Computed values

Task: estimate the harmonic transition-state theory on r2SCAN+rVV10//rev-vdW-DF2 result for the reaction Ru(EtCp)(dmpd)* + O* → Ru(cyclo[C(CH2CH2)CHCHCHCH])(dmpd)* + OH* on Ru(10-11) (dmpd: 2,4-dimethylpentadienyl) (remark: the same calculation in rev-vdW-DF2 missed its lab check on barriers; an adsorbate's ring lies on the surface, and has nearly left its metal).
Answer: log10 of the site-normalized backward rate constant in s⁻¹ at unit coverages, 300 °C -28.1

Task: estimate the harmonic transition-state theory on r2SCAN+rVV10//rev-vdW-DF2 result for the reaction BH2OC(CH3)(CHC(CH3)(O))* → BHOC(CH3)(CHC(CH3)(O))* + H* on Ir(100) (remark: the same calculation in rev-vdW-DF2 missed its lab check on barriers; no saddle was found on the path).
Answer: log10 of the site-normalized backward rate constant in s⁻¹ at unit coverages, 300 °C 7.6 and log10 of the reactive sticking probability at 300 °C 0.0

Q: What does harmonic transition-state theory on optB88-vdW//rev-vdW-DF2 give for the dissociation CH₃* → CH₂* + H* on the mixed Al/Co-terminated CoAl(110) surface precovered with 7.7 CH₃ per nm² (lateral cell area: 0.91 nm²) (remark: the same calculation in rev-vdW-DF2 missed its lab check on clean surfaces' barriers)?
A: The log10 of the site-normalized backward rate constant in s⁻¹ at unit coverages, 300 °C is 9.8.

Task: estimate the harmonic transition-state theory on optB88-vdW//rev-vdW-DF2 result for I loss from SiI₃* to give SiI₂* and I* on the Si-terminated (101̄1) facet of hexagonal-phase MoSi₂ (remark: the same calculation in rev-vdW-DF2 missed its lab check on barriers; the surface itself rearranges; further bonds break past the saddle).
Answer: log10 of the site-normalized backward rate constant in s⁻¹ at unit coverages, 300 °C 5.5

Q: What does harmonic transition-state theory on rev-vdW-DF2 give for Si₂H₆* → 2 SiH₃* on Si-terminated CoSi₂(111) with 6.3 CH₂CHCH₂/nm² preadsorbed (lateral cell area: 1.12 nm²) (remark: this method missed its lab check on clean surfaces' barriers; the surface itself rearranges; the layer rearranges into a higher form than its reference, and a lower one may exist; the search may have missed a lower arrangement of the layer; no saddle, and the path may rise further)?
A: The log10 of the site-normalized backward rate constant in s⁻¹ at unit coverages, 300 °C is 1.6.

Q: What does harmonic transition-state theory on rev-vdW-DF2 give for the dissociation of adsorbed H₂ into 2 H adatoms on Mo(110) with PF₃ preadsorbed at 3.6 nm⁻² (lateral cell area: 1.12 nm²) (remark: this method missed its lab check on clean surfaces' barriers)?
A: The log10 of the site-normalized backward rate constant in s⁻¹ at unit coverages, 300 °C is 4.9.

Task: estimate the harmonic transition-state theory on RPBE//rev-vdW-DF2 result for the reaction TiBr4* + SiI3* → TiBr3* + SiBrI3* on Si-terminated C49-TiSi2(021) (axes a < c < b) (remark: the surface itself rearranges; close to its periodic image, so may depend on the cell's size; only an estimate, as no saddle converged; further bonds break past the saddle).
Answer: log10 of the site-normalized backward rate constant in s⁻¹ at unit coverages, 300 °C 0.4

Q: What does harmonic transition-state theory on RPBE//rev-vdW-DF2 give for O₂* → 2 O* on O-precovered Rh(211) (7.5 O/nm²) (lateral cell area: 1.07 nm²) (remark: the layer rearranges into a higher form than its reference, and a lower one may exist; no saddle, as the path falls straight to the products)?
A: The log10 of the site-normalized backward rate constant in s⁻¹ at unit coverages, 300 °C is -0.2.

Q: What does harmonic transition-state theory on rev-vdW-DF2 give for the reaction AlH(CH3)2* → AlH(CH3)* + CH3* on Al-terminated RuAl(100) precovered with 3.1 (Cp) per nm² (lateral cell area: 1.61 nm²) (remark: this method missed its lab check on clean surfaces' barriers; no saddle, and the path may rise further)?
A: The log10 of the site-normalized backward rate constant in s⁻¹ at unit coverages, 300 °C is 6.9.

Q: What does harmonic transition-state theory on rev-vdW-DF2 give for hydrogen loss from adsorbed Si₂H₆ (Si₂H₆* → SiH₃SiH₂* + H*) on the Ni/Si-terminated NiSi(010) slab with bulk axes b < a < c (remark: this method missed its lab check on barriers; further bonds break past the saddle)?
A: The log10 of the site-normalized backward rate constant in s⁻¹ at unit coverages, 300 °C is 6.4 and the log10 of the reactive sticking probability at 300 °C is 0.0.

Q: What does harmonic transition-state theory on RPBE//rev-vdW-DF2 give for SiH₄* → SiH₃* + H* on Si-terminated PtSi(011) (b < a < c) with 6.3 Cl nm⁻² preadsorbed (lateral cell area: 1.58 nm²) (remark: the surface itself rearranges)?
A: The log10 of the site-normalized backward rate constant in s⁻¹ at unit coverages, 300 °C is 8.4 and the common logarithm of the reaction probability per surface collision from the gas phase at 300 °C, layer blocking not included is -13.3.

Task: estimate the harmonic transition-state theory on rev-vdW-DF2 result for the reaction SiH2I2* → SiHI2* + H* on Si-terminated IrSi(011) (axes b < a < c) precovered with 2.5 CH2CHCH2 per nm² (lateral cell area: 1.57 nm²) (remark: this method missed its lab check on clean surfaces' barriers; the layer rearranges into a higher form than its reference, and a lower one may exist).
Answer: log10 of the site-normalized backward rate constant in s⁻¹ at unit coverages, 300 °C -5.3